First-principles data

Task: estimate the r²SCAN+rVV10 result for a surface Ge atom (bonded to O and 2 Ge, and to F of the adsorbate; 1.7 Å below the adsorbate-free surface's top heavy atom) beside reacted ClF3 (split into ClF (with no bond to the surface) and 2 × F (on Ge)) on dimerized Ge(100) (2×1) fully covered by OH/H pairs, one per dimer, with the OH groups in line along one side of the row (adsorbate coverage of 0.78 per nm²) (remark: other products may be lower).
Answer: bond distance R(Ge–O) 1.77 angstrom, shortest Ge–Ge bond length 2.42 angstrom, largest bonded Ge–Ge distance 2.43 angstrom and surface–adsorbate Ge–F bond length 1.80 angstrom